Computed values

Crystal  Space group  System  Theory  Volume [Å³/atom]
PtNi3  C2/m, #12  nonmagnetic calculation  PBE  12